r2SCAN+rVV10 predicts that CoRbO2 (space group #46) has a formation enthalpy of -1.4 eV per atom.
DFT-HSE06 gives LaOS (space group #64) a net magnetization of 0.0 μB per atom.
PBEsol+DMFT at 600 K with a fixed double counting predicts that NiCo2Si (space group #216) (double counting: fixed, kelvin: 600) has a magnetic-ion share of the DMFT DOS at the gap edge where that share is smaller (0 if gapless or if a wide band sets the gap) of 0.0 %.
DFT-r2SCAN gives HfIr (space group P21/m) a volume per atom of 18 Å3/atom.